DFT results

According to ωB97X-D3(BJ), gaseous Mo(allyl)3⁻ (singlet, anion of: tris(allyl)molybdenum) has a Hirshfeld charge on the Mo atom of 0.47 e, a least positive Hirshfeld charge on one allyl ligand of -0.59 e and a most positive Hirshfeld charge on one allyl ligand of -0.42 e.

At the ωB97X-D3(BJ) level, gaseous MoO(acac)2⁺ (doublet, cation of: bis(acetylacetonato)oxomolybdenum) shows a Hirshfeld charge on the Mo atom of 0.95 e, a Hirshfeld charge on the lone O on the central Mo of -0.26 e, a Hirshfeld charge on each acetylacetonato ligand of 0.15 e, a Hirshfeld spin population on the Mo atom of 0.85, a Hirshfeld spin population on the lone O on the central Mo of -0.04 and a Hirshfeld spin population on each acetylacetonato ligand of 0.09.

According to ωB97X-D3(BJ), gaseous Mo(PF3)⁻ (quartet, anion of: (trifluorophosphine)molybdenum) (remark: a ground state's spin is unsure) has a Hirshfeld charge on the Mo atom of -0.53 e, a Hirshfeld charge on the trifluorophosphine ligand of -0.47 e, a Hirshfeld spin population on the Mo atom of 2.88 and a Hirshfeld spin population on the trifluorophosphine ligand of 0.12.

According to ωB97X-D3(BJ), gaseous MoH(CO)4⁻ (singlet, anion of: tetracarbonylhydridomolybdenum) has a Hirshfeld charge on the Mo atom of 0.15 e, a Hirshfeld charge on the H atom of -0.24 e, a least positive Hirshfeld charge on one carbonyl ligand of -0.27 e and a most positive Hirshfeld charge on one carbonyl ligand of -0.18 e.

According to ωB97X-D3(BJ), gaseous MoCl4(NCMe) (name: (acetonitrile)tetrachloromolybdenum) has a Hirshfeld charge on the Mo atom of 0.58 e, a least positive Hirshfeld charge on one Cl atom of -0.25 e, a most positive Hirshfeld charge on one Cl atom of -0.18 e, a Hirshfeld charge on the acetonitrile ligand of 0.22 e, a Hirshfeld spin population on the Mo atom of 1.56 and a lowest Hirshfeld spin population on one Cl atom of 0.08.

At the ωB97X-D3(BJ) level, gaseous Mo(NtBu)2(NH2)⁺ (singlet, cation of: amidobis(tert-butylimido)molybdenum) shows a Hirshfeld charge on the Mo atom of 0.97 e, a Hirshfeld charge on each tert-butylimido ligand of 0.02 e and a Hirshfeld charge on the amido ligand of 0.00 e.

At the ωB97X-D3(BJ) level, gaseous MoF3Cl3 (name: trichlorotrifluoromolybdenum) shows a Hirshfeld charge on the Mo atom of 0.92 e, a least positive Hirshfeld charge on one F atom of -0.20 e, a most positive Hirshfeld charge on one F atom of -0.19 e, a least positive Hirshfeld charge on one Cl atom of -0.12 e and a most positive Hirshfeld charge on one Cl atom of -0.11 e.

According to ωB97X-D3(BJ), gaseous MoMeCl3⁺ (doublet, cation of: trichloro(methyl)molybdenum) has a Hirshfeld charge on the Mo atom of 0.80 e, a Hirshfeld charge on the methyl ligand of 0.09 e, a least positive Hirshfeld charge on one Cl atom of 0.03 e, a most positive Hirshfeld charge on one Cl atom of 0.06 e, a Hirshfeld spin population on the Mo atom of 0.78 and a Hirshfeld spin population on the methyl ligand of 0.03.

At the ωB97X-D3(BJ) level, gaseous MoCl2(NCMe)2 (name: bis(acetonitrile)dichloromolybdenum) shows a Hirshfeld charge on the Mo atom of 0.38 e, a Hirshfeld charge on each Cl atom of -0.41 e, a Hirshfeld charge on each acetonitrile ligand of 0.23 e, a Hirshfeld spin population on the Mo atom of 3.43, a Hirshfeld spin population on each Cl atom of 0.15 and a Hirshfeld spin population on each acetonitrile ligand of 0.14.

According to ωB97X-D3(BJ), gaseous MoO2(Me-amd) (name: (N,N'-dimethylacetamidinato)dioxomolybdenum) has a Hirshfeld charge on the Mo atom of 0.80 e, a Hirshfeld charge on each O atom of -0.42 e, a Hirshfeld charge on the N,N'-dimethylacetamidinato ligand of 0.04 e, a Hirshfeld spin population on the Mo atom of 0.84, a Hirshfeld spin population on each O atom of 0.05 and a Hirshfeld spin population on the N,N'-dimethylacetamidinato ligand of 0.07.

At the ωB97X-D3(BJ) level, gaseous MoF4(NH2)⁺ (singlet, cation of: amidotetrafluoromolybdenum) shows a Hirshfeld charge on the Mo atom of 1.27 e, a Hirshfeld charge on each F atom of -0.11 e and a Hirshfeld charge on the amido ligand of 0.18 e.

At the ωB97X-D3(BJ) level, gaseous MoO2Cl2(OH2)⁺ (doublet, cation of: aquadichlorodioxomolybdenum) shows a Hirshfeld charge on the Mo atom of 0.96 e, a Hirshfeld charge on each lone O on the central Mo of -0.22 e, a least positive Hirshfeld charge on one Cl atom of 0.03 e, a most positive Hirshfeld charge on one Cl atom of 0.10 e, a Hirshfeld charge on the aqua ligand of 0.35 e and a Hirshfeld spin population on the Mo atom of 0.00.

According to ωB97X-D3(BJ), gaseous MoCl3(NEt2)⁻ (quartet, anion of: trichloro(diethylamido)molybdenum) has a Hirshfeld charge on the Mo atom of 0.46 e, a least positive Hirshfeld charge on one Cl atom of -0.40 e, a most positive Hirshfeld charge on one Cl atom of -0.38 e, a Hirshfeld charge on the diethylamido ligand of -0.29 e, a Hirshfeld spin population on the Mo atom of 2.52 and a lowest Hirshfeld spin population on one Cl atom of 0.11.

At the ωB97X-D3(BJ) level, gaseous MoCl(NCMe)2 (name: bis(acetonitrile)chloromolybdenum) shows a Hirshfeld charge on the Mo atom of 0.19 e, a Hirshfeld charge on the Cl atom of -0.40 e, a least positive Hirshfeld charge on one acetonitrile ligand of 0.04 e, a most positive Hirshfeld charge on one acetonitrile ligand of 0.16 e, a Hirshfeld spin population on the Mo atom of 4.50 and a Hirshfeld spin population on the Cl atom of 0.14.

According to ωB97X-D3(BJ), gaseous Mo(PMe3)⁻ (sextet, anion of: (trimethylphosphine)molybdenum) has a Hirshfeld charge on the Mo atom of -0.92 e, a Hirshfeld charge on the trimethylphosphine ligand of -0.08 e, a Hirshfeld spin population on the Mo atom of 4.71 and a Hirshfeld spin population on the trimethylphosphine ligand of 0.30.

According to ωB97X-D3(BJ), gaseous Mo(CO)4(NMe3) (name: tetracarbonyl(trimethylamine)molybdenum) has a Hirshfeld charge on the Mo atom of 0.26 e, a least positive Hirshfeld charge on one carbonyl ligand of -0.18 e, a most positive Hirshfeld charge on one carbonyl ligand of -0.09 e and a Hirshfeld charge on the trimethylamine ligand of 0.26 e.

At the ωB97X-D3(BJ) level, gaseous Mo(CO)(CNMe) (name: carbonyl(methyl isocyanide)molybdenum) (remark: a ground state's spin is unsure) shows a Hirshfeld charge on the Mo atom of 0.35 e, a Hirshfeld charge on the carbonyl ligand of -0.31 e, a Hirshfeld charge on the methyl isocyanide ligand of -0.05 e, a Hirshfeld spin population on the Mo atom of 1.91, a Hirshfeld spin population on the carbonyl ligand of -0.03 and a Hirshfeld spin population on the methyl isocyanide ligand of 0.12.

According to ωB97X-D3(BJ), gaseous Mo(NH3)⁻ (sextet, anion of: amminemolybdenum) (remark: the ion is at best metastable) has a Hirshfeld charge on the Mo atom of -0.90 e, a Hirshfeld charge on the ammine ligand of -0.10 e, a Hirshfeld spin population on the Mo atom of 5.12 and a Hirshfeld spin population on the ammine ligand of -0.11.

At the ωB97X-D3(BJ) level, gaseous Mo(EtCp)(CO)2(NO)⁻ (doublet, anion of: dicarbonyl(ethylcyclopentadienyl)(nitrosyl)molybdenum) shows a Hirshfeld charge on the Mo atom of 0.32 e, a Hirshfeld charge on the ethylcyclopentadienyl ligand of -0.35 e, a Hirshfeld charge on each carbonyl ligand of -0.29 e, a Hirshfeld charge on the nitrosyl ligand of -0.39 e, a Hirshfeld spin population on the Mo atom of -0.05 and a Hirshfeld spin population on the ethylcyclopentadienyl ligand of 0.04.

At the ωB97X-D3(BJ) level, gaseous Mo(NtBu)Br (name: bromo(tert-butylimido)molybdenum) shows a Hirshfeld charge on the Mo atom of 0.46 e, a Hirshfeld charge on the tert-butylimido ligand of -0.16 e, a Hirshfeld charge on the Br atom of -0.30 e, a Hirshfeld spin population on the Mo atom of 3.04, a Hirshfeld spin population on the tert-butylimido ligand of -0.10 and a Hirshfeld spin population on the Br atom of 0.07.

According to ωB97X-D3(BJ), gaseous MoCp2F (name: bis(cyclopentadienyl)fluoromolybdenum) has a Hirshfeld charge on the Mo atom of 0.45 e, a Hirshfeld charge on each cyclopentadienyl ligand of -0.06 e, a Hirshfeld charge on the F atom of -0.34 e, a Hirshfeld spin population on the Mo atom of 0.73, a Hirshfeld spin population on each cyclopentadienyl ligand of 0.09 and a Hirshfeld spin population on the F atom of 0.08.

At the ωB97X-D3(BJ) level, gaseous Mo(CO)4(PF3)⁻ (doublet, anion of: tetracarbonyl(trifluorophosphine)molybdenum) shows a Hirshfeld charge on the Mo atom of 0.05 e, a Hirshfeld charge on each carbonyl ligand of -0.21 e, a Hirshfeld charge on the trifluorophosphine ligand of -0.24 e, a Hirshfeld spin population on the Mo atom of 0.38, a Hirshfeld spin population on each carbonyl ligand of 0.16 and a Hirshfeld spin population on the trifluorophosphine ligand of -0.01.

According to ωB97X-D3(BJ), gaseous MoF5(NH2) (name: amidopentafluoromolybdenum) has a Hirshfeld charge on the Mo atom of 1.07 e, a least positive Hirshfeld charge on one F atom of -0.24 e, a most positive Hirshfeld charge on one F atom of -0.20 e and a Hirshfeld charge on the amido ligand of 0.02 e.

At the ωB97X-D3(BJ) level, gaseous MoI3⁺ (triplet, cation of: molybdenum triiodide) shows a Hirshfeld charge on the Mo atom of 0.52 e, a least positive Hirshfeld charge on one I atom of 0.13 e, a most positive Hirshfeld charge on one I atom of 0.18 e, a Hirshfeld spin population on the Mo atom of 1.87, a lowest Hirshfeld spin population on one I atom of -0.01 and a highest Hirshfeld spin population on one I atom of 0.13.

According to ωB97X-D3(BJ), gaseous MoO2(NEtMe)⁻ (singlet, anion of: (ethylmethylamido)dioxomolybdenum) has a Hirshfeld charge on the Mo atom of 0.36 e, a Hirshfeld charge on each O atom of -0.53 e and a Hirshfeld charge on the ethylmethylamido ligand of -0.31 e.

According to ωB97X-D3(BJ), gaseous MoClI (name: chloroiodomolybdenum) has a Hirshfeld charge on the Mo atom of 0.45 e, a Hirshfeld charge on the Cl atom of -0.25 e, a Hirshfeld charge on the I atom of -0.20 e, a Hirshfeld spin population on the Mo atom of 3.74, a Hirshfeld spin population on the Cl atom of 0.13 and a Hirshfeld spin population on the I atom of 0.12.

According to ωB97X-D3(BJ), gaseous MoF(OH) (name: fluoro(hydroxo)molybdenum) has a Hirshfeld charge on the Mo atom of 0.55 e, a Hirshfeld charge on the F atom of -0.32 e, a Hirshfeld charge on the hydroxo ligand of -0.23 e, a Hirshfeld spin population on the Mo atom of 3.79, a Hirshfeld spin population on the F atom of 0.10 and a Hirshfeld spin population on the hydroxo ligand of 0.11.

According to ωB97X-D3(BJ), gaseous MoO2HCl⁻ (doublet, anion of: chlorohydridodioxomolybdenum) has a Hirshfeld charge on the Mo atom of 0.54 e, a Hirshfeld charge on each O atom of -0.49 e, a Hirshfeld charge on the H atom of -0.17 e, a Hirshfeld charge on the Cl atom of -0.40 e, a Hirshfeld spin population on the Mo atom of 0.82 and a Hirshfeld spin population on each O atom of 0.03.

At the ωB97X-D3(BJ) level, gaseous MoOS2 (name: oxodisulfidomolybdenum) shows a Hirshfeld charge on the Mo atom of 0.79 e, a Hirshfeld charge on the O atom of -0.32 e and a Hirshfeld charge on each S atom of -0.24 e.

According to ωB97X-D3(BJ), gaseous MoEt (name: ethylmolybdenum) has a Hirshfeld charge on the Mo atom of 0.24 e, a Hirshfeld charge on the ethyl ligand of -0.24 e, a Hirshfeld spin population on the Mo atom of 4.89 and a Hirshfeld spin population on the ethyl ligand of 0.11.

According to ωB97X-D3(BJ), gaseous MoMeF5 (name: pentafluoro(methyl)molybdenum) has a Hirshfeld charge on the Mo atom of 1.07 e, a Hirshfeld charge on the methyl ligand of -0.02 e, a least positive Hirshfeld charge on one F atom of -0.22 e and a most positive Hirshfeld charge on one F atom of -0.20 e.

According to ωB97X-D3(BJ), gaseous MoS3⁺ (doublet, rearranged, cation of: molybdenum trisulfide) has a Hirshfeld charge on the Mo atom of 0.78 e, a least positive Hirshfeld charge on one S atom of 0.00 e, a most positive Hirshfeld charge on one S atom of 0.11 e, a Hirshfeld spin population on the Mo atom of 1.45, a lowest Hirshfeld spin population on one S atom of -0.21 and a highest Hirshfeld spin population on one S atom of -0.03.